Calculations on the dissociation of adsorbed CH3CH2I into adsorbed CH2CH2I and H on CO-precovered Rh(111) (9.9 CO per nm²) (slab cell with a surface area of 1.01 nm²) with harmonic transition-state theory on rev-vdW-DF2 (remark: this method missed its lab check on clean surfaces' barriers) yield a log10 k_f(200 °C) in s⁻¹ of -0.8, a log10 k_f(300 °C) in s⁻¹ of 1.4, a log10 k_f(400 °C) in s⁻¹ of 2.9, a log10 of the site-normalized backward rate constant in s⁻¹ at unit coverages, 300 °C of 9.3 and a common logarithm of the reaction probability per surface collision from the gas phase at 300 °C, layer blocking not included of -8.3.

Calculations on Mg on Si's site in 4H-SiC (P63mc) (4H polytype, charge -1, nearly C3v symmetry, local vibrational mode: the 3rd highest of 4, mostly of atoms other than the defect's Mg, in a phonon gap) with PBEsol at r2SCAN's lattice (remark: its lab check passed, but had no case like this) yield an ω_harm (96-site cell, 1 k-point) of 692 cm-1.

Calculations on the saddle point for the gas-phase SiH3Br + AlH3 → SiH4 + AlH2Br ligand-exchange reaction (singlet PES) with ωB97X-D3(BJ) yield a forming Al–Br bond length of 2.41 angstrom and a BO_Mayer(Al–Br) of the forming bond of 0.66.

Calculations on an O atom (bonded to 1 Ga and 3 Zn; 3.13 Å from the defect) at interstitial H (charge -1; as H on metal; nearest metals Zn at 1.6 Å, Zn at 1.7 Å, Zn at 2.9 Å, Zn at 3.1 Å and Ga at 3.2 Å) in amorphous Ga-Zn oxide (Ga:Zn = 1:2) with r2SCAN (remark: not checked against measurements; a learned potential made the glass; usually not the lowest form at this charge; without the cell's charged background, about 0.2 eV higher per unit of positive charge; with the core hole its sign may differ) yield an initial-state chemical shift of the O 1s binding energy from its mean in the defect-free film of 0.45 eV and an initial-state O 1s core-level binding energy shift relative to the same atom in the defect-free structure of 0.14 eV.

With r2SCAN on r2SCAN+rVV10 geometries, we obtain for a free-standing (001) slab of tetragonal (P42/nmc) ZrO2 with 6 cation layers (orientation given for a 3.6 × 3.6 × 5.2 Å bulk cell, each surface carrying 1 adsorbed NH3 per 26 Å²) (remark: not checked against measurements; the film left that phase as it relaxed, and what it became depends on the search; sensitive to the arrangement of H) a magnitude of the vacuum potential step across the slab of 0.00 eV.

Calculations on the aqueous cleavage of the Si-O bond of Si(OH)2-O in the ring Si(OH)2O(SiH2O)3 (a cluster model of SiO2) by H2F3⁻ (3 further explicit waters, etchant at 1 mol/L, associative path) with LC-ωPBE-D3(BJ)/SMD//B3LYP-D4 (remark: this method missed its lab check) yield a free energy of activation ΔG_act (25 °C, max. rise from reactants or any prior minimum) of 47.5 kJ/mol and a log10 of the reaction rate per bond in 1/s from the Eyring equation at 25 °C with 1 M etchant of 4.5.

Calculations on an ordered monolayer of the aminosilane C14H16F17NSi (O-H* + R-SiMe2(NMe2) → O-SiMe2R* + HNMe2, R = 1H,1H,2H,2H-perfluorodecyl) on hydroxylated alpha-Al2O3(1-102), 4.1 terminal OH nm⁻² and 4.1 bridging OH nm⁻² (grafting density 2.74 molecules/nm², 2 per simulation cell) with r2SCAN+rVV10 on rev-vdW-DF2 geometries (remark: not checked against measurements) yield a SAM formation energy per molecule vs the unfunctionalized surface and gas-phase precursor (negative if exothermic) of -1.67 eV.

Calculations on an O atom (bonded to 2 In and 2 Ga; 2.55 Å from the defect) at an O vacancy holding one H (charge -1; as H on metal; the missing O was bonded to 2 In and 1 Ga; nearest metals Ga at 1.9 Å, In at 2.1 Å, In at 2.3 Å, In at 3.2 Å and Ga at 3.3 Å) in amorphous In-Ga oxide (In:Ga = 2:1) with LAK on r2SCAN geometries (remark: such values missed their lab check; a learned potential made the glass; metals trap two of the electrons, and in HSE06 such forms are almost never as stable as charge +1) yield a C_Q(¹⁷O) of -3.15 MHz.

With PBE0-D3(BJ)/SMD//B3LYP-D4 with no outer waters, we obtain for the aqueous conversion of [Mn(H2PO4)(H2O)5]²⁺ (octahedral, quintet, ligand bound by 1 phosphoryl O, protonated at phosphoryl O ×2) to [Mn(H3PO4)(OH)(H2O)4]²⁺ (octahedral, quintet, ligand bound by 1 phosphoryl O, protonated at phosphoryl O ×3) (balanced by liquid water; ligand, in any protonation state: phosphate) (remark: not checked against measurements) a standard Gibbs free energy change at 25 °C of 1.8 kJ/mol.

Calculations on N on S's site next to Ta on Mo's site in 2H-MoS2 (P63/mmc) (2H polytype, at the measured lattice, charge -1, Cs symmetry, local vibrational mode: the 2nd highest of 3) with r2SCAN yield a harmonic ¹⁴N → ¹⁵N isotope shift for the defect N atom of -18.1 cm-1.

Calculations on an O atom (in C4H13N2OSn; bonded to H and Sn, and to Zn of the surface; donating an H bond to O) of the adsorbed product of the step O-Sn(NMe2)3* + H2O → O-Sn(NMe2)2(OH)* + HNMe2 (earlier: Sn(NMe2)4 binds at O-H and loses NMe2 as HNMe2) on hydroxyl-terminated wurtzite ZnO(0001) with bridging OH at a surface density of 5.6 nm⁻² (coverage = 0.92/nm2) with HSE06 ΔSCF on r2SCAN+rVV10 geometries (remark: its lab check passed, but had no case like this; the slab has an unscreened polarization field; the slab's own field lowers the top's lines by roughly 0.2 eV against the substrate's; the product may have lower forms) yield an O 1s BE (vs. E_vac of the adsorbate-free surface, one-point calibration to experiment) of 534.12 eV and an O 1s binding energy shift relative to the substrate peak of 1.01 eV.

Calculations on adsorbed W(CO)6 on bare Pt(111) (molecular adsorption, coverage 0.94 nm⁻²) with vdW-DF2 (remark: the same calculation in r2SCAN+rVV10 missed its lab check; at best metastable, as a reacted form is lower in r2SCAN+rVV10) yield an E_slab+ads − E_slab − E_ads,free of -0.77 eV.